DFT results

r²SCAN run on B20 iron monosilicide finished: percentage of the positive CTE contribution offset by negative-Grüneisen modes at 300 K (r2SCAN) = 0.00 %, mean linear thermal expansion coefficient at 300 K within the full quasi-harmonic approximation (r2SCAN) = 8.7 10⁻⁶/K; vs lab value: linear thermal expansion coefficient 12.7 10⁻⁶/K (293 to 1343 K)